1. monoclinic Sn$_2$GeS$_4$ in P2$_1$/c, no. 14: r2SCAN+rVV10 compression modulus 22 GPa
2. orthorhombic CaLaPtSi$_3$ in Fmmm, no. 69: DFT (r2SCAN) compression modulus 94 GPa
3. tetragonal Ba$_7$Bi$_3$O$_2$ in I4/mmm, no. 139: r2SCAN+rVV10 compression modulus 38 GPa
4. tetragonal Ru$_2$RhAl$_3$ in P4/mmm, no. 123: DFT (r2SCAN) compression modulus 220 GPa